Simulation summary

formula & space group & system & theory & result & experiment \\
\hline
La3B2C2N2 & C2/m & - & SCAN & near-Fermi-level density of states (DOS, window half-width ≈ 0.2 eV) 0.222 states/eV per atom & - \\
monoclinic TaSn2S2Se4 & C2/m, #12 & - & v2-sregTM & near-Fermi-level density of states (DOS, window half-width ≈ 0.2 eV) 0.204 states/eV per atom & - \\
rhombohedral Ta2W3Ti2 & R-3m, #166 & - & rVV10 & near-Fermi-level density of states (DOS, window half-width ≈ 0.2 eV) 1.265 states/eV per atom & - \\
L21 TiFe2Al & - & - & r2SCAN+SOC & near-Fermi-level density of states (DOS, window half-width ≈ 0.2 eV) 0.778 states/eV per atom; largest atomic spin magnetic moment 0.755 Bohr magnetons; magnitude of the largest atomic orbital magnetic moment 0.037 Bohr magnetons & - \\
α-Fe2O3 & - & under +2.25% shear between [11-20] and [0001] & MS-B86bl & near-Fermi-level density of states (DOS, window half-width ≈ 0.2 eV) 0.274 states/eV per atom; electron spin polarization in an energy window around EF -30.80 %; largest atomic spin magnetic moment 4.168 Bohr magnetons & unstrained Fe2O3 (α, corundum, R-3c): ordered moment = 5 μB (for Fe, approximate, neutron diffraction) \\
tetragonal Co3Pt4Cu & P4/mmm, #123 & - & vdW-DF-cx & near-Fermi-level density of states (DOS, window half-width ≈ 0.2 eV) 0.995 states/eV per atom; electron spin polarization in an energy window around EF -58.02 %; largest atomic spin magnetic moment 1.893 Bohr magnetons & - \\
cubic Ta3Fe & Pm-3n, #223 & - & HISS & near-Fermi-level density of states (DOS, window half-width ≈ 0.2 eV) 0.487 states/eV per atom; arithmetic mean of the Voigt and Reuss shear moduli 52.33 GPa; VRH Young's modulus 146.6 GPa; elastic stiffness c11 438.3 GPa; elastic stiffness c12 151.6 GPa; elastic stiffness c44 22.43 GPa & - \\
PuRh3 & Pm-3m & +1% biaxial strain in the (110) plane & rVV10 & near-Fermi-level density of states (DOS, window half-width ≈ 0.2 eV) 4.023 states/eV per atom; average Fermi velocity 1.113 10⁵ m/s; E(ε) − E(0) 2.760 meV/atom; direction-averaged in-plane stress σip (positive for tension) 2.765 GPa & - \\
hexagonal Sc6ZnSe2 & P-62m, #189 & - & DFT (r2SCAN) & near-Fermi-level density of states (DOS, window half-width ≈ 0.2 eV) 1.172 states/eV per atom & - \\
trigonal TiVS4 & P-3m1, #164 & at the lattice parameters of HfVS4 & MS-B86bl & near-Fermi-level density of states (DOS, window half-width ≈ 0.2 eV) 0.331 states/eV per atom; electron spin polarization in an energy window around EF 90.58 %; largest atomic spin magnetic moment 1.324 Bohr magnetons & - \\
orthorhombic RbAg3I6 & Cmmm, #65 & - & DFT (PBEsol) & near-Fermi-level density of states (DOS, window half-width ≈ 0.2 eV) 0.394 states/eV per atom & - \\
tetragonal FeNi2Al4 & I4/mmm, #139 & - & r2SCAN-L & near-Fermi-level density of states (DOS, window half-width ≈ 0.2 eV) 0.423 states/eV per atom; electron spin polarization in an energy window around EF 16.78 %; largest atomic spin magnetic moment 1.306 Bohr magnetons & - \\